r²SCAN run on CdPbS2 (space group R-3m) finished: magnetic moment = 0.00 μB/atom
r2SCAN+U run on NaFeO2 (space group I-4) finished: D_calc = 3.39 g/cm3, signed distance to the hull of all other phases (positive above) = 101 meV atom⁻¹ [expt.: NaFeO2 (phase not stated): density 4.05 g/cm³]
r2SCAN+U run on Mn2SiO4 (space group Fd-3m) finished: D_calc = 4.57 g/cm3 [expt.: Mn2SiO4 (Pnma): density 4.1 g/cm³ (293 K)]
r2SCANh run on VO2(M1) finished: magnetic moment = 0.00 μB/atom
r2SCAN+rVV10 run on Al3Tl2Rb2F13 (space group C2/m) finished: D_calc = 5.07 g/cm3, signed distance to the hull of all other phases (positive above) = 30 meV atom⁻¹, energy of cohesion = 4.83 eV atom⁻¹
r2SCAN+rVV10 run on BiNaO2 (space group Fdd2) finished: ΔE_f = -1.49 eV atom⁻¹
r2SCAN+rVV10 run on CrRbI2F2 (space group P4/mmm) finished: ΔE_f = -1.96 eV atom⁻¹
r²SCAN run on ReFeAl4 (space group F222) finished: volume = 13.8 Å^3/atom